DFT results

Within HSE06 on r2SCAN+rVV10 geometries, polar o-phase ZrO2 with Ce replacing 12.5% of the cations plane by plane, in adjacent cation planes normal to its b axis (stress-free, Zr28Ce4O64 cell) (remark: not checked against measurements) is found to have a theoretical bandgap (counting any defect levels) of 3.89 eV.

Within r2SCAN with HSE06 band edges, Ni_{Ga} in α-gallium sesquioxide (in the growth that favours it most, with chemical potentials relative to the elements of -1.69 eV for Ni and -3.53 eV for Ga) (remark: not checked against measurements) is found to have a formation energy at the VBM for charge state +2 of -0.24 eV, a formation energy at the VBM for charge state +1 of -0.85 eV, a formation energy at the VBM for charge state 0 of 1.12 eV, a formation energy at the VBM for charge state -1 of 3.44 eV and a defect formation energy E^f for a mid-gap Fermi level of 1.12 eV.

Within DFT (PBEsol), anatase TiO2 with 2 Nd for Ti and 1 O vacancy in 16 formula units (lowest arrangement found, stress-free, space group P1, the ideal anatase cell's axes a ≤ b) (remark: the same calculation in PBEsol on the r2SCAN+rVV10 structure missed its lab check) is found to have an a-axis high-frequency permittivity ε∞ of 5.80, a high-frequency dielectric constant along b of 6.06 and an ε∞ along c of 5.50.

Within r2SCAN+rVV10//rev-vdW-DF2, C2H5 adsorbed on the Co/Si-terminated CoSi(100) surface (remark: the same calculation in rev-vdW-DF2 missed its lab check; the slab's lower magnetic state isn't used) is found to have an E_f (vs. CH4(g), H2(g)) of 0.75 eV.

Within PBEsol on HSE06 geometries, an O vacancy (charge +2; 4.1 Å into the amorphous InGa3Zn2O8 from the interface; nearest its centre are O at 2.3 Å, In at 2.3 Å and In at 2.4 Å) in a stack of amorphous HfO2 on amorphous InGa3Zn2O8 (remark: atoms' shifts narrowly missed their lab check; one small model of the interface; includes a wider rearrangement of the stack; atoms move off their sites) is found to have a defect-induced initial-state O 1s CLS of a single atom at 2.3 Å from the centre of the defect of 1.09 eV, a defect-induced initial-state In 3d CLS of a single atom at 2.3 Å from the centre of the defect of 0.99 eV, a defect-induced initial-state In 3d CLS of a single atom at 2.4 Å from the centre of the defect of 0.50 eV, a defect-induced initial-state Ga 2p CLS of a single atom at 2.5 Å from the centre of the defect of 0.72 eV, a defect-induced O 1s XPS binding energy shift in the initial-state approximation for the one atom of the lower-valued of 2 types located 2.5 Å from the center of the defect of 0.25 eV and a defect-induced O 1s core-level binding energy shift (initial-state approximation, single atom at 2.5 Å from the defect centre, higher-valued of 2 groups there) of 1.16 eV.

the gas-phase reaction Pd(allyl) → Pd + allyl was studied in B2GP-PLYP-D3(BJ)//ωB97X-D3(BJ) (remark: not checked against measurements), where its 0 K bond dissociation energy equals 1.77 eV.

Within r2SCAN ΔSCF on r2SCAN+rVV10 geometries, a Si atom (bonded to 3 Cl and Si; one of 2 alike) of intact adsorbed Si2Cl6 on clean Ru(0001) (coverage 0.99 per nm²) (remark: its lab check passed, but had no case like this; at best metastable, as a reacted form is lower) is found to have a Si 2p3/2 binding energy (referenced to the Fermi level, calibrated to one measured line) of 102.92 eV.

Within ωB97X-D3(BJ), the gas-phase reaction Ti(N(CH3)2)4 + cyclo[NHSiH2NHSiH2] → Ti(cyclo[NSiH2NHSiH2])(N(CH3)2)3 + HN(CH3)2 (second reactant: a molecular model of a silazane ring of two Si; surface modeled: silicon nitride) (remark: a structure keeps a stray imaginary mode) is found to have a ΔS of reaction at 1 bar and 298 K of 3.6 J/(mol K) and a zero-point energy difference (products minus reactants) of 5.0 kJ mol⁻¹.

The etch reaction MgF2(s) + 2 Hacac(g) → Mg(acac)2(g) + 2 HF(g) of MgF2(s) (P42/mnm) was studied in ωB97M-V//r2SCAN+rVV10 (remark: only r2SCAN+rVV10 has a lab check's verdict), where its overall reaction energy, normalised to the number of atoms removed equals 2.54 eV.

Within r2SCAN+rVV10, wurtzite AlN with Si on 8.33% of the cation sites and C on 8.33% of the anion sites (stress-free, one quasi-random Al44Si4C4N44 cell) is found to have an average Bader charge per Al atom of 2.49 e, an average Bader charge per Si atom of 3.08 e, an average Bader charge per N atom of -2.50 e and an average Bader charge per C atom of -3.04 e.

Within PBEsol on HSE06 geometries, C_{i} in β-trisilicon tetranitride (P63/m) (charge 0, spin 1, about Cs symmetry, nucleus: N with 1 C at 1.40 Å, part of the defect and with the most spin) is found to have an isotropic ¹⁴N hfcc of 12.2 MHz, an axial part b of the ¹⁴N hyperfine interaction (A∥ = a_iso + 2b) of -18.3 MHz, a ¹⁴N quadrupole coupling constant e²qQ/h of -1.54 MHz and a net spin within the atom's Voronoi cell of 1.383 electrons.

Within DFT (r2SCAN), Al_{Zr} in m-zirconium(IV) oxide (charge -1) is found to have a d(Al–O) to the closest O atom of 1.86 Å, a spring constant for stretching between aluminum and the closest oxygen atom of 5.3 eV/Å², a distance between Al and its 2nd closest neighboring O atom of 1.94 Å, a bond-stretching force constant between aluminum and its 2nd closest oxygen atom of 2.1 eV/Å², a distance between Al and its 3rd closest O neighbor of 1.96 Å and an Al–O bond-stretching force constant k (3rd closest O atom) of 0.6 eV/Å².

The etch step *WOCl + *Cl → WOCl2(g) (the W is an adatom, and takes Cl from the terrace) on W(110) with 0.9 Cl/nm² on the terrace (1.13 nm² cell) was studied in rev-vdW-DF2//r2SCAN+rVV10 (remark: not checked against measurements; a higher saddle may lie on the way; a lower path may exist; the open-shell product is less sure), where its maximum energy climb along the path through desorption, from any state to a later one equals 6.10 eV.

Within r2SCAN-D4//ωB97X-D3(BJ), the gas-phase ion-pair formation e⁻ + CuCl(py) → Cu(py)⁺ + Cl⁻ + e⁻ (py: pyridine) (remark: not checked against measurements) is found to have a 0 K thermochemical limit for the reaction of 7.23 eV.

Within rev-vdW-DF2, the reaction SiCl3F* → SiCl3* + F* on Si-terminated C49-TiSi2(021) (axes a < c < b) (remark: DFT didn't follow the whole path) is found to have a stretched F-Si bond length in the TS geometry (bond breaking) of 1.66 Å, a ν_imag of the transition state (magnitude, slab frozen) of 84 cm^-1, a Bader charge on the adsorbate in the transition state (net) of -0.32 e and a change in forward activation energy on including zero-point energy of -0.03 eV.

Within rev-vdW-DF2 with spin-orbit coupling, a 4-layer stack of InSe in AbbA BccB CbbC BaaB stacking (sites lettered from the bottom, anions in capitals) (remark: not checked against measurements) is found to have a layer-projected weight of the conduction band minimum (CBM) on layer 1 from the bottom of 22 %, a layer-projected weight of the conduction band minimum (CBM) on layer 2 from the bottom of 27 %, a layer-projected weight of the conduction band minimum (CBM) on layer 3 from the bottom of 26 % and a layer-projected weight of the conduction band minimum (CBM) on layer 4 from the bottom of 24 %.